Within r2SCAN, antipolar orthorhombic (Pbca) HfO2 with Y on 12.5% of the cation sites and compensating vacancies on 3.12% of the O sites (clamped to the polar phase's (111) plane at -2% biaxial strain, in its own lowest orientation, one quasi-random Hf28Y4O62 cell) (remark: not checked against measurements) is found to have an energy referenced to the polar Pca21 film of 4.1 meV per formula unit.

Within ωB97M-V//r²SCAN+rVV10, the reaction Si(tfac)2* + Htfac(g) → Si(tfac)3* + H* (on O) (tfac = trifluoroacetylacetonate) at a top Si atom (originally bonded to 4 O) on amorphous SiO2 with 1.4 free OH per nm² (1.45 nm² cell) (remark: not checked against measurements; a state may be metastable; another Si also takes a fifth neighbour, which the equation doesn't show; crowded by its periodic images; one patch of a glass that a learned potential made; the site is in a strained three-membered ring; the surface is metastable, as it has a lower form) is found to have a reaction energy of ligand uptake of -0.77 eV.

An O atom (bonded to 3 Ga; 2.44 Å from the defect) at interstitial H (charge -1; as H on metal; nearest metals Ga at 1.6 Å, Ga at 2.0 Å, Ga at 2.9 Å, Ga at 3.0 Å and In at 3.1 Å) in amorphous ternary oxide containing indium and gallium in a mole ratio of 1 to 2 was studied in HSE06 on r²SCAN geometries (remark: such values missed their lab check; a learned potential made the glass; usually not the lowest form at this charge; the sign means little, as η is near 1), where its ¹⁷O quadrupolar coupling constant C_Q equals -5.05 MHz.

The removal of one surface atom as SiBr4(g) on Si(111)(2×2) + 11.7 Br/nm², adsorbed on the bare adatom–rest-atom surface (simulation cell with a 1.53 nm² cross-section parallel to the surface) was studied in rev-vdW-DF2//r²SCAN+rVV10 (remark: not checked against measurements; a rebuilt layer, which a real surface needn't reach; an upper bound; this coverage is unstable against its neighbours, or a lower structure was missed), where its E_rem, lowest value among the sites found, any ligands sourced from the surface equals 0.64 eV.